Simulation summary

With r²SCAN+rVV10, we obtain for the etch step (*Ge)(*GeH)2GeH + HF(g) → (*Ge)(*GeH)2GeF + H2(g) (HF replacing H) on Ge(110), with one H on each top Ge atom (1.36 nm² cell) a final-state length of the newly formed Ge–F bond of 1.78 Å.